{"compound": "interstitial hydrogen in amorphous tin zinc oxide (Sn:Zn = 1:1)", "method": "HSE06", "remark": "a learned potential made the glass; not checked against measurements; in r2SCAN it would probably ionise first at some sites", "lowest single-hop barrier, standard deviation over sites (q = -1, H moves among the metals) [eV]": 0.47}
{"compound": "SiHCl₂–Cl bond-breaking step SiHCl₃* → SiHCl₂* + Cl* on Si-terminated NiSi₂(111) with 7.8 CO nm⁻² preadsorbed", "system": "supercell area of 1.15 nm²", "method": "RPBE//rev-vdW-DF2", "remark": "the surface itself rearranges; the layer rearranges into a lower form than its reference; the layer has a lower arrangement that the search missed; counts from the reactant's rearranged layer; the top may be too high, as its layer is in a higher form than the reactant's; the layer is metastable; the barrier may be too low, as DFT didn't follow the whole path; the reactant is unbound in this method, so this means little", "activation energy (E_a) relative to the adsorbed reactant state [eV]": 1.01}
{"compound": "a-InGaO (In:Ga = 1:1)", "system": "O atom (bonded to 2 In and 1 Ga; 3.34 Å from the defect) at an O vacancy with one H 3.7 Å away (charge -1; as H on metal; the missing O was bonded to 1 In and 2 Ga; the metals nearest to the vacant site are In at 1.5 Å, In at 2.0 Å, In at 2.4 Å, In at 3.3 Å and Ga at 3.3 Å)", "method": "HSE06 on r²SCAN geometries", "remark": "such values missed their lab check; a learned potential made the glass; it may ionize in a larger cell; metals trap two of the electrons, and in HSE06 such forms are almost never as stable as charge +1", "electric quadrupole coupling constant C_Q of the O-17 nucleus [MHz]": 5.34}
{"compound": "β-Si₃N₄(0001) with respective NH₂ and NH surface densities of 6.0 and 6.0 nm⁻²", "system": "reaction N-Si(NCO)3* + NH3 → N-Si(NCO)2(NH2)* + HNCO (co-reactant's ligand exchange; following N-H* + Si(NCO)4 → N-Si(NCO)3* + HNCO; the grafted Si is bonded to one NH of the surface), cell area 1.50 nm²", "method": "transition-state theory on r²SCAN+rVV10", "remark": "this method missed its lab check on barriers; a higher saddle may lie on the way; the products lie above the transition state", "log10 of the barrier-crossing rate in s⁻¹ per vacant site from the gas phase at 100 °C and 1 Torr": -1.1, "log10 of the barrier-crossing rate in s⁻¹ per vacant site from the gas phase at 200 °C and 1 Torr": -0.6, "log10 of the barrier-crossing rate in s⁻¹ per vacant site from the gas phase at 300 °C and 1 Torr": -0.4, "log10 of the barrier-crossing rate in s⁻¹ per vacant site from the gas phase at 400 °C and 1 Torr": -0.2, "log10(k/s⁻¹) from the adsorbed state at 100 °C": 4.8, "log10(k/s⁻¹) from the adsorbed state at 200 °C": 6.2}
{"compound": "a-InZnO (In:Zn = 1:2)", "system": "Zn atom (bonded to 4 O; 3.42 Å from the defect) at interstitial H (charge -1; as H on metal; nearest metals Zn at 1.6 Å, Zn at 1.9 Å, In at 2.2 Å, Zn at 3.0 Å and In at 3.4 Å)", "method": "r2SCAN", "remark": "such values missed their lab check; a learned potential made the glass; usually not the lowest form at this charge", "⁶⁷Zn C_Q [MHz]": 17.8, "electric field gradient asymmetry parameter": 0.83}
{"compound": "MgZnO₂, Pmc2₁ phase, with 6.25% of Mg replaced by Zr (1.3 × 10^21 cm^-3)", "system": "ordered alloy, periodic dopants in charge state q = 0, undoped lattice parameters from r2SCAN, w/o SOC", "method": "r2SCAN", "remark": "the same calculation in HSE06 missed its lab check", "calculated dopant-induced band-gap change ΔE_g between host-derived band edges [eV]": -0.049}
{"compound": "SiC", "space_group": "F-43m", "system": "in shear on (110) along [1-10], other stresses relaxed", "method": "RPBE", "remark": "not checked against measurements; another distortion may set in much earlier", "shear strain (engineering) at peak stress [%]": 49}
{"compound": "amorphous indium gallium zinc oxide with an atomic ratio of In:Ga:Zn = 1:3:2", "system": "O atom (of a hydroxyl; neighbours Zn at 1.95 Å (which has 5 O), In at 2.10 Å (6 O); H at 0.983 Å; 0.98 Å from the defect) at interstitial H (charge +1; as a hydroxyl; nearest metals Zn at 2.3 Å, In at 2.6 Å, Ga at 2.8 Å, Zn at 2.9 Å and Ga at 2.9 Å)", "method": "r2SCAN", "remark": "not checked against measurements; a learned potential made the glass; includes a lasting rearrangement of the glass; without the cell's charged background, about 0.2 eV higher per unit of positive charge; with the core hole its sign may differ", "O 1s binding energy shift in the initial-state approximation, relative to the O mean in the pristine film [eV]": -0.08, "O 1s binding energy shift in the initial-state approximation, relative to the same atom without the defect [eV]": -0.15}